Calculated properties

crystal & symmetry & theory & formation energy [eV per atom] \\
\hline
Sr4Ta3O10 & I4/mmm & r2SCAN & -3.10 \\
TiVW2 & F-43m, No. 216 & r2SCAN & -0.04 \\
AgRuO3 & Pmmm, No. 47 & r2SCAN & -0.79 \\
CaLaAg4 & Imm2 & r2SCAN & -0.29 \\